Calculated properties

Task: estimate the PBEsol with a finer k-mesh on r2SCAN+rVV10 geometries result for a shorted capacitor of polar (Pca21) Hf0.5Zr0.5O2 (001) between N-ended TiN(111) electrodes (8 cation planes thick, ordered alloy, rock-salt TiN strained to fit the film, abrupt single-domain model, polarization counted from cubic fluorite, with 1/2 O removed for each outermost cation at its top interface, at the top electrode) (remark: the same calculation in r2SCAN+rVV10 missed its lab check; an electrode reconstructed; includes any change in the interface's bonding).
Answer: change in electron Schottky barrier height on polarization reversal (P away from minus toward the electrode) -0.25 eV